CaF2-type CoSi2, -3% uniaxial strain along [111] | PET-MAD-S 1.6 (machine-learned potential) (remark: without LO-TO splitting) | highest zone-center phonon frequency: 333 cm-1
Ge2Sc2SeTe4 (space group Cm) | GGA-PBEsol (remark: without LO-TO splitting) | highest zone-center phonon frequency: 229 cm-1
Pb2ZrTiO6 (space group P4/mmm), on the lattice of Ba2ZrTiO6 | SevenNet-0 (machine-learned potential) (remark: without LO-TO splitting) | highest zone-center phonon frequency: 666 cm-1
ScSbSTe2 (space group R3m) | PBE+D3(BJ) (remark: without LO-TO splitting) | highest zone-center phonon frequency: 257 cm-1